Calculated properties

crystal & symmetry & system & theory & remark & result \\
\hline
Ca2AgAu5Ga4 & Immm, orthorhombic & - & PET-MAD-S 1.6 (machine-learned potential) & - & shear modulus (Hill average) 30.69 GPa; Young's modulus (Hill average) 82.11 GPa; highest zone-centre vibration of the computed cell 227.7 cm⁻¹; energy of mixing from CaAg3Ga2 and CaAu3Ga2 in the Cmmm structure -11.37 meV/atom; Poisson's ratio (Hill average) 0.338; longitudinal speed of sound in a polycrystal 3.475 km/s \\
Mg3NiSc4 & Im-3m, cubic & - & BEEF-vdW & - & transverse speed of sound in a polycrystal 3.238 km/s; elastic Debye temperature 388.1 K \\
CuAlSnSe4 & I-4 & - & MACE-MPA-0 (machine-learned potential) & without LO-TO splitting & highest zone-center phonon frequency 313 cm-1 \\
CdAs2 & I4_122, tetragonal & -1.5% (110) biaxial strain & optPBE-vdW & without LO-TO splitting & highest zone-center phonon frequency 239 cm-1 \\